low-density a-InGaZnO$_4$ model with ρ = 5.53 g·cm⁻³, In atom (bonded to 6 O; 3.85 Å from the defect) at an O vacancy holding two H (charge 0; as two H on metals; the missing O was bonded to 1 In, 1 Ga and 1 Zn; nearest metals Zn at 2.6 Å, In at 2.6 Å, Ga at 2.7 Å, Zn at 2.9 Å and Zn at 3.2 Å) / r²SCAN (remark: such values missed their lab check, which had only other elements; a learned potential made the glass) / C_Q (e²qQ/h) of ¹¹⁵In: -218 MHz / asymmetry η$_Q$ of the quadrupole coupling tensor: 0.54